{"formula": "isolated Rh adatom at a close-packed step edge of Ta(110)", "xc": "transition-state theory on RPBE with PBEsol's prefactor", "remark": "the same calculation in r2SCAN+rVV10 missed its lab check on barriers", "intralayer hop rate per path on the terrace, 25 °C [s⁻¹]": 150, "intralayer hop rate per path on the terrace, 100 °C [s⁻¹]": 16000, "intralayer hop rate per path on the terrace, 250 °C [s⁻¹]": 3e+06, "intralayer hop rate per path on the terrace, 400 °C [s⁻¹]": 5.7e+07}
{"formula": "amorphous indium gallium oxide (3:1 In:Ga) with one O replaced by N", "case": "at an O site originally bonded to Ga at 1.93 Å, In at 2.14 Å, In at 2.16 Å, In at 2.27 Å", "xc": "HISS", "remark": "a learned potential made the glass; not checked against measurements, and a related check on crystals missed; one site in one model", "(+/-) defect level below the bottom of the conduction band [eV]": 1.01, "(+/-) defect level above the top of the valence band [eV]": 2.21}
{"formula": "phosphosilicate glass with one P to eight Si (modelled as Si32P4O74)", "case": "reaction Si-O + HBr → Si-Br + H-O of one molecule with one Si-O bond, at one 1.61 Å bond picked as typical, with the attacked Si bonded to 4 O, and the leaving O to 2 Si at an angle of 162° to the bond, with the molecule beside it, before it reacts", "xc": "r2SCAN+rVV10", "remark": "the glass is a bond-switching model", "Bader effective charge of the Si being attacked [e]": 3.28, "Bader charge on the leaving O atom [e]": -1.64, "q_Bader(Br of the molecule) [e]": -0.22, "partial charge (Bader) on the transferred H [e]": 0.23}
{"formula": "gas-phase reaction Si(NH2)(OMe)3 → Si(NH2)(OMe)2 + OMe", "xc": "PBE0-D3(BJ)", "remark": "not checked against measurements", "bond strength as the dissociation enthalpy at T = 298 K [kJ/mol]": 482.1, "ΔrS(298 K, 1 bar) [J/(mol K)]": 178}
{"formula": "InGaZnO₄ (IGZO)", "sg": "P2/m, monoclinic", "case": "Hf_In–Al_Ga complex, Ga and Zn ordered in rows, charge +1, on the In site with 6 O at 2.17 to 2.23 Å", "xc": "r2SCAN", "remark": "such values missed their lab check, which had only other elements", "initial-state E_B(defective) − E_B(pristine) for Zn 2p, averaged over 2 atoms 2.9 Å from the defect center [eV]": 0.36, "initial-state Ga 2p core-level binding energy shift relative to the pristine crystal for an atom 4.1 Å from the defect center [eV]": 0.59, "initial-state E_B(defective) − E_B(pristine) for Zn 2p, averaged over 2 atoms 4.6 Å from the defect center [eV]": 0.44}
{"formula": "CF₂CF₂CN⁻ + F dissociation channel of electron attachment to an isolated C₂F₅CN molecule", "case": "parent molecule: pentafluoropropionitrile", "xc": "CCSD(T)//ωB97X-D3(BJ)", "remark": "not checked against measurements", "thermochemical threshold at 0 K [eV]": 2.99}
{"formula": "RhH(PF₃)* → RhH* + PF₃* on Al/Rh-terminated RhAl(110)", "xc": "rev-vdW-DF2", "remark": "this method puts whole depositions too far uphill", "reaction energy at infinite separation of the adsorbed species [eV]": 0.29}
{"formula": "4H-SiC", "case": "Mn on C's site, 4H polytype, quasi-cubic (k) C site, charge +2, 3 unpaired electrons, Mn relaxed off the site, like an interstitial beside a vacancy", "xc": "PBEsol", "remark": "from a small supercell, whose images affect the defect strongly", "smallest eigenvalue of the on-site force-constant matrix of Mn [eV/Å²]": 14.0, "intermediate principal value of the onsite force-constant tensor Φ_ii of the manganese atom [eV/Å²]": 24.2, "on-site spring constant k_max of manganese in the direction of greatest stiffness [eV/Å²]": 24.5}
{"formula": "amorphous In-Ga-Zn oxide (In:Ga:Zn = 3:1:1)", "case": "In atom (neighbours O at 2.04, 2.06, 2.12 and 2.21 Å; H at 1.89 Å; nearest metal Zn at 3.01 Å; 1.89 Å from the defect) at interstitial H (charge 0; as H on metal; nearest metals Zn at 1.7 Å, In at 1.9 Å, In at 3.4 Å, In at 3.5 Å and Zn at 3.6 Å)", "xc": "HSE06 on r2SCAN geometries", "remark": "a learned potential made the glass; the structure isn't a minimum in HSE06; this method's Ga and In couplings were 30 to 70% too small in two measured radicals; the isotropic part lacks core polarization; this form is never the stable one in HSE06", "isotropic hyperfine constant A_iso of ¹¹⁵In [MHz]": -123, "¹¹⁵In A-tensor principal value (smallest by absolute value) [MHz]": -71.0, "principal hyperfine parameter A_ii of ¹¹⁵In (second largest in magnitude) [MHz]": -144, "largest-magnitude eigenvalue of the In-115 hyperfine matrix [MHz]": -155}
{"formula": "Si (silicon)", "sg": "Fd3̄m, cubic", "case": "Sc substituting for Si at an extrinsic stacking fault (ESF) on (111), charge -1", "xc": "r2SCAN (VASP)", "Bader charge of Sc at the site nearest the fault plane [e]": 1.4, "minimum Sc–Si separation for the site nearest the fault plane [Å]": 2.551, "off-center displacement of Sc at the site closest to the fault plane [Å]": 0.92, "Bader charge of Sc far from the fault [e]": 1.5, "shortest Sc–Si bond length far from the fault [Å]": 2.595, "Sc off-site displacement (far from the fault plane) [Å]": 0.03}
{"formula": "reaction Si(SiH₃)F₂-SiH₃ + HCl (Si-Si cleavage, aqueous, Si cluster model)", "case": "3 further explicit waters, etchant at 1 mol/L, its parts already together, associative path", "xc": "B3LYP-D4/C-PCM", "remark": "this method missed its lab check", "free-energy increase ΔG at 25 °C between the two states identified by ωB97M-V as setting the barrier [kJ/mol]": 135.2}
{"formula": "H_O (one H on an O site) in amorphous In-Ga-Zn oxide with In:Ga:Zn = 2:1:1", "case": "charge +1, with H bonded to In at 1.81 Å, In at 1.94 Å, and 2.61 Å from the nearest O", "xc": "r2SCAN", "remark": "a learned potential made the glass; this method's wavenumbers just missed their lab check", "highest harmonic wavenumber of H [cm^-1]": 1623, "Bader net charge on hydrogen [e]": -0.44}
{"formula": "gas-phase dissociation GaH2(OMe)⁻ → GaH2⁻ + OCH3", "xc": "ωB97M-V//ωB97X-D3(BJ)", "remark": "not checked against measurements", "dissociation energy at 0 K [eV]": 2.98}
{"formula": "a-In–Ga–Zn–O with cation ratio In:Ga:Zn = 1:3:2", "case": "O atom (neighbours Ga at 1.84 Å (which has 4 O), Ga at 1.85 Å (4 O), Zn at 1.97 Å (4 O)), defect-free, quenched sample 2, 1 eV broadening, energy scale calibrated to ZnO's measured peak", "xc": "LAK with a full core hole on r2SCAN geometries", "remark": "such values missed their lab check; a learned potential made the glass", "leading-edge position of the O K-edge XAS at σ_abs = 0.25 Mb [eV]": 532.80, "absorption-weighted mean photon energy ⟨E⟩ at the O K edge from 528 to 548 eV [eV]": 538.29, "O K-edge NEXAFS peak position (1st of 2) [eV]": 535.7, "photon energy of O K-edge absorption peak 2 of 2 [eV]": 538.2}
{"formula": "gas-phase dissociative ionization e⁻ + Mo(cod)(CO)3 → Mo(cod)(CO)2 + CO⁺ + 2 e⁻", "case": "cod: 1,5-cyclooctadiene", "xc": "ωB97M-V//ωB97X-D3(BJ)", "remark": "not checked against measurements", "thermochemical threshold at 0 K [eV]": 16.03}
{"formula": "near-interface trivalent silicon (two N back bonds, one O back bond), Si₂N₂O on Si(001)", "case": "3.5 Å into the amorphous Si2N2O from interface 1, total charge 0, reaction: Si• + H2O → Si-OH + H", "xc": "LC-ωPBE", "remark": "one path at one site in one model; the released atom ends up bonded, not free; not checked against measurements", "relative energy of the initial state (zero: separated neutral dangling bond and H₂O gas molecule) [eV]": 0.04, "apparent reaction barrier measured from the isolated neutral dangling bond and gaseous H₂O [eV]": 1.24, "final-state energy relative to the isolated neutral dangling bond and gas-phase H₂O [eV]": 0.01}
{"formula": "Pca2_1 Hf₀.₅Zr₀.₅O₂ (001) slab in vacuum (6 cation layers)", "case": "polar axis c, Hf and Zr in alternate planes, with 1 × (O replaced by N on the positive face and H⁺ added on the negative face) per 26 Å² cell", "xc": "r2SCAN+rVV10", "remark": "not checked against measurements", "average bond length d_avg of O coordinated to 2 metal atoms at the surface with negative polarization charge [Å]": 2.01, "Bader charge averaged over O atoms bound to 2 cations on the face with negative polarization charge [e]": -1.24, "average bond length d_avg of O coordinated to 3 metal atoms at the surface with negative polarization charge [Å]": 2.17, "Bader charge averaged over O atoms bound to 3 cations on the face with negative polarization charge [e]": -1.35, "average M–(μ_2-OH) bond length at the P− surface [Å]": 2.18, "average Bader charge of OH coordinated to 2 cations on the negatively polarized surface [e]": -0.68}
{"formula": "β-Ga2O3", "sg": "C2/m", "case": "interstitial H, charge +1, atom: O with 1 H at 1.07 Å, 3 Ga at 1.93 to 2.12 Å and 1 O at 2.46 Å, 1.1 Å from the defect", "xc": "PBEsol ΔSCF on r2SCAN geometries", "remark": "such values missed their lab check; r2SCAN's shift here is over 25% off that measured for like bonds", "O 1s BE shift referenced to the same crystallographic site in the pristine host [eV]": 1.88, "O 1s core-level binding energy shift relative to the average over O sites in the perfect crystal [eV]": 1.99}
{"formula": "uncovered W(110) vs. NH₂/NH-terminated amorphous Si₃N₄ (4.3 and 4.3 per nm² respectively)", "case": "initial uptake of bis(tert-butylimido)bis(dimethylamido)molybdenum after the inhibitor (dimethylamino)trimethylsilane (100 Pa; a layer with a one-molecule gap in each cell wherever it stays), precursor at 10 Pa", "xc": "transition-state theory on rev-vdW-DF2//r2SCAN+rVV10 (no better than guessing on published processes)", "remark": "this method missed its lab check on sticking probabilities; first steps on ideal surfaces, not a film's selectivity; one patch of a glass that a learned potential made; the slab has a lower form; this approach missed its lab check on selectivity; uptake on W(110) may be too high", "lg of the substrate-to-substrate uptake rate ratio, W(110) divided by Si₃N₄, T = 150 °C": 6.9, "lg of the substrate-to-substrate uptake rate ratio, W(110) divided by Si₃N₄, T = 250 °C": 7.3, "lg of the substrate-to-substrate uptake rate ratio, W(110) divided by Si₃N₄, T = 350 °C": 7.5}
{"formula": "aqueous SiF₃-CH(SiH₃)₂ + OH⁻ reaction (Si-C bond broken, SiC or SiCO cluster model)", "case": "3 further explicit waters, etchant at 1 mol/L, associative path", "xc": "LC-ωPBE-D3(BJ)/SMD//B3LYP-D4", "remark": "this method missed its lab check; the change with temperature is unreliable", "common logarithm of the transition-state theory (TST) rate per bond per second in 1 molar etchant at 80 °C": -7.6}
{"formula": "SiClCH₂CHCH₂* → CH₂CHCH₂* + SiCl* on Ni/Si-terminated NiSi(111)", "xc": "r2SCAN+rVV10//rev-vdW-DF2", "remark": "the same calculation in rev-vdW-DF2 missed its lab check; the surface itself rearranges", "activation energy (E_a) relative to the adsorbed reactant state [eV]": 1.09}
{"formula": "gaseous AlCl2(NH3)", "case": "name: amminedichloroaluminium", "xc": "ωB97M-V without VV10//ωB97X-D3(BJ)", "remark": "not checked against measurements", "orientationally averaged static electronic polarizability [Å³]": 11.6}
{"formula": "gaseous BMe2(NMe2)", "case": "name: (dimethylamino)dimethylborane", "xc": "ωB97M-V//ωB97X-D3(BJ)", "ΔE_relax (cation, neutral geometry → cation geometry) [eV]": -0.51}
{"formula": "the product complex of the gas-phase ligand exchange AlH(CH3)2 + BCl3 → AlH(CH3)Cl + BCl2CH3", "case": "singlet", "xc": "ωB97X-D3(BJ)", "r(B–C) for the bond made in the reaction [Å]": 1.57, "Mayer bond order of the B–C bond formed in the reaction": 1.27}
{"formula": "gaseous GeH2(NCMe)", "case": "name: (acetonitrile)dihydridogermanium", "xc": "ωB97X-D3(BJ)", "zero-point energy correction [eV]": 1.658}
{"formula": "wz-Al₀.₇₅Sc₀.₂₅N with a cation-site La concentration of 4.17%", "case": "stress-free, one quasi-random Al34Sc12La2N48 cell", "xc": "r2SCAN+rVV10", "mean Bader charge on Al atoms [e]": 2.49, "mean Bader charge on Sc atoms [e]": 1.89, "mean Bader charge on La atoms [e]": 1.80, "mean Bader charge on N atoms [e]": -2.31}
{"formula": "polar Pca2₁ ZrO₂ containing Lu on 6.25% of cation sites together with compensating O-site vacancies on 1.56% of O sites", "case": "(111) film at +2% biaxial strain, one quasi-random Zr30Lu2O63 cell", "xc": "r2SCAN+rVV10", "remark": "not checked against measurements", "mean static dielectric constant at fixed strain": 28.8, "film k value (static, out-of-plane, fixed strain)": 27.8, "mean electronic dielectric constant": 4.96, "ε_11^S (static, a = long axis)": 22.2, "ε_b at fixed strain (static)": 29.7, "low-frequency dielectric constant along [001], the polar axis, at constant strain": 34.5}
{"formula": "initially bare TiN(100), after replacing 5.6 N per nm² by 3 F each", "case": "removal of one surface atom as TiF(g), 0.71 nm² cell", "xc": "r2SCAN+rVV10", "remark": "not checked against measurements; a rebuilt layer, which a real surface needn't reach; an upper bound", "minimum removal energy over the sites sampled, any ligands coming from the surface [eV]": 5.51}
{"formula": "shorted FeCAP made of (111)-oriented Pca21 Hf₀.₅Zr₀.₅O₂ and Ru(0001) electrodes", "case": "6 cation planes thick, ordered alloy, hcp Ru strained to fit the film, abrupt single-domain model, polarization counted from cubic fluorite, with 1 O added for each outermost cation at its top interface, polarized toward the top interface", "xc": "LDA on r2SCAN+rVV10 geometries", "remark": "not checked against measurements", "out-of-plane electric field in the film (negative when opposite to the polarization) [MV/cm]": 4.5}
{"formula": "gaseous Mo(C6H6)(CO)2⁺", "case": "doublet, cation of: (benzene)dicarbonylmolybdenum", "xc": "ωB97X-D3(BJ)", "shortest central atom–ligand distance d(Mo–C) [Å]": 2.070, "longest Mo–C distance from the central atom to a ligand [Å]": 2.332, "C–Mo–C valence angle [deg]": 99, "C-Mo-C6H6 angle [degrees]": 127}
{"formula": "precursor complex for gas-phase conversion of HF and Si(NH₂)₄ into NH₃ and SiF(NH₂)₃", "case": "singlet; second reactant: a molecular model of an amino group; surface modeled: silicon nitride", "xc": "ωB97X-D3(BJ)", "r(Si–F) for the bond made in the reaction [Å]": 3.29, "Mayer bond order of the Si–F bond formed in the reaction": 0.06}
{"formula": "Ga_Hf near the a-HfO₂/a-InGaZn₄O₇ interface", "case": "6.1 Å into the amorphous HfO2 from interface 1, at a site bonded to 7 O, Fermi level at the VBM of amorphous InGaZn4O7, against α-Ga and hcp Hf", "xc": "r2SCAN", "remark": "one site in one model; includes a wider rearrangement of the stack; not checked against measurements", "formation energy (q = +1) [eV]": 6.25}